With LDA on r2SCAN+rVV10 geometries, we obtain for the 180° ferroelectric domain wall parallel to (010) in the polar orthorhombic (Pca2_1) phase of ZrO2 (tetragonal pattern preserved, polar layers shifted by one half of the cell, strained -2% biaxially across the polar axis) (remark: not checked against measurements) an areal energy density of the domain wall of 288.8 mJ/m² and a barrier for rigid one-step wall motion, O staying in its cation tetrahedron of 12.2 mJ/m².
Calculations on the 180° ferroelectric domain wall parallel to (010) in the polar orthorhombic (Pca2_1) phase of HfO2 (tetragonal displacement pattern conserved, polar layers translated by 1/2 unit cell, (ε_a, ε_b) = (+3%, 0%) perpendicular to P) with r2SCAN+rVV10 (remark: not checked against measurements) yield an areal energy density of the domain wall of 302.8 mJ/m², a barrier for rigid one-step wall motion, O staying in its cation tetrahedron of 35.0 mJ/m², a change in polarization across the wall, with oxygen staying in its cation tetrahedron of 94.1 μC/cm2 and a wall-normal expansion of 14 pm.